First-principles data

Within HSEsol, AgSbS [Pnma, No. 62] is found to have a mean atomic volume of 26.2 Å^3/atom. Within r²SCAN, the (041) surface plane of ScSiH [Cmcm, No. 63] is found to have an E_vac − E_F of 4.07 eV. Ca4Sb2O9 [P-3c1, No. 165] was studied in Boltzmann equation in r2SCAN, where its off-diagonal fraction κ_OD/κ_L at room temperature (BTE, r2SCAN) equals 8.06 %, its κ_L,max/κ_L,min at room temperature (r2SCAN, BTE) equals 1.01, its lattice thermal conductivity along the least conductive direction at room temperature (BTE, r2SCAN) equals 5.57 W/(m K), its average relative linewidth ⟨Γ/ω⟩ at room temperature from the r2SCAN phonon Boltzmann equation equals 1.72 %, its isotropic average of the lattice thermal conductivity tensor at room temperature (Boltzmann transport, r2SCAN meta-GGA) equals 5.62 W/(m K) and its r2SCAN orientationally averaged lattice thermal conductivity κ_lat for 20 nm grains at room temperature equals 2.33 W/(m K). Within r²SCAN, the (010) surface plane of BeGeSbP [Cc, No. 9] is found to have a surface energy σ of 0.84 J m⁻². Within r2SCAN+rVV10, copper(I) tetrabromoaluminate (CuAlBr4) [P-42c, No. 112] is found to have a formation energy from the elements of -0.96 eV per atom. LiNiMnO4 [Imma, No. 74] (temperature: 300) was studied in Boltzmann equation in the hybrid HSE06 (remark: without scattering by spins, k-mesh untested), where its orientationally averaged κ_ph at room temperature from the BTE with HSE06 force constants equals 24.68 W/(m K), its smallest principal value of the HSE06 BTE lattice thermal conductivity tensor at room temperature equals 19.99 W/(m K) and its κ_L,max/κ_L,min at room temperature (HSE06, BTE) equals 1.36. Within r²SCAN, ThAl2 [Fd-3m, No. 227] is found to have an attenuation length at a wavelength of 30.4 nm from time-dependent DFT of 48.3 nm, an attenuation length at a wavelength of 58.4 nm from time-dependent DFT of 30.3 nm, a R(30.4 nm) from TDDFT of 0.72 % and a R(58.4 nm) from TDDFT of 2.64 %. When MgO2 (Pa-3) is measured, the formation enthalpy is -148.9 kcal/mol (298 K). Within r²SCAN, magnesium peroxide (MgO2) [Pa-3, No. 205] is found to have a formation energy from the elements of -1.89 eV per atom. NdSb3Te6 [P21/m, No. 11] was studied in r²SCAN (remark: 4f levels left out), where its calculated Kane energy at the minimum direct band gap equals 0.01 eV. Within PBE0, CuTaO3 [C2/m, No. 12] is found to have a mean atomic volume of 14.1 Å^3/atom. Ba5Bi2O2 [P4/mmm, No. 123] was studied in HSE, where its calculated E_g equals 0.72 eV. MgAl2Ge2 [P-3m1, No. 164] was studied in r2SCAN, for the best-conducting or the mean polarisation (remark: above a zero of ε1 at 0.36 eV that is too damped to count), where its lowest plasmon energy (best-conducting or mean polarization) equals 15.26 eV. Within r2SCAN+U, Sr7Mn7O20 [P2/m, No. 10] is found to have a largest site-resolved magnetic moment of 3.09 μB, a magnetisation μ_0M of 0.00 T and a lowest energy among non-FM spin configurations, referenced to FM of -35 meV per magnetic atom. TiGeO4 [Cmmm, No. 65] was studied in a learned potential, at 300 K with vibrations, on a structure that the potential relaxed and DFT didn't, where its MLIP atomic volume at room temperature with phonon contributions equals 9.84 Å^3/atom. OsSn [P213] was studied in Boltzmann equation in r2SCAN, where its κ_L,max/κ_L,min at room temperature (r2SCAN, BTE) equals 1.00, its lattice thermal conductivity along the least conductive direction at room temperature (BTE, r2SCAN) equals 3.41 W/(m K), its r2SCAN average phonon linewidth-to-frequency ratio at room temperature equals 1.5 % and its isotropic average of the lattice thermal conductivity tensor at room temperature (Boltzmann transport, r2SCAN meta-GGA) equals 3.41 W/(m K). Within HSE, Mg2HgZnSe4 [I-42m] is found to have a calculated E_g of 2.13 eV. Cu2HgGeTe4 [I-4, No. 82] (temperature: 300) was studied in Boltzmann equation in r2SCAN+rVV10 (remark: without scattering by electrons), where its average lattice thermal conductivity at room temperature (r2SCAN+rVV10) equals 2.24 W/(m K), its lattice thermal conductivity along the least conductive direction at room temperature (BTE, r2SCAN) equals 2.01 W/(m K) and its κ_L,max/κ_L,min at room temperature (r2SCAN, BTE) equals 1.17. FeSiB [C2/m, No. 12] was studied in r²SCAN, where its magnetization M equals 0.00 μB per atom. Within TASK, wurtzite InP [P63mc] is found to have a calculated direct–fundamental bandgap difference (TASK) of 0.00 eV. Sr2MgReO6 [C2/m, No. 12] was studied in r2SCAN, from the optical spectrum, where its intraband plasma frequency equals 1.68 eV. CrB-type yttrium monosilicide [Cmcm, No. 63] (temperature: 300) was studied in self-consistent phonons (a learned potential corrected by r2SCAN, on DFT's structure as the potential relaxed it when warm), where its lowest static phonon frequency in the supercell at room temperature (SCPH, r2SCAN-corrected potential) equals 51 1/cm, its static-limit frequency of the lowest-lying mode that doubles the unit cell, from SCPH at room temperature with a machine-learned potential corrected to the r2SCAN level equals 83 1/cm, its lowest static optical phonon frequency at Γ (SCPH, r²SCAN-corrected potential, 300 K) equals 152 1/cm, its lattice anharmonicity σ for thermal plus zero-point displacements at room temperature by SCPH with an r2SCAN-corrected machine-learning force field equals 0.16, its volume at room temperature from SCPH with an r2SCAN-corrected machine-learned potential equals 21.94 Å^3/atom and its SCPH phonon free energy at room temperature using a machine-learned potential corrected to r2SCAN equals -2.4 meV/atom. Within r2SCAN+U, Cu2FeF9 [P-3m1, No. 164] is found to have a largest site-resolved magnetic moment of 3.95 μB, a magnetisation μ_0M of 0.00 T and a lowest energy among non-FM spin configurations, referenced to FM of -394 meV per magnetic atom. Within HSE, La3AsO7 [Cmcm, No. 63] is found to have a mean atomic volume of 14.4 Å^3/atom. Within r2SCAN+U, CdCo2O4 [Fd-3m] is found to have a crystal density of 6.71 g/cm^3 and a ΔE vs. competing phases of 1 meV/atom.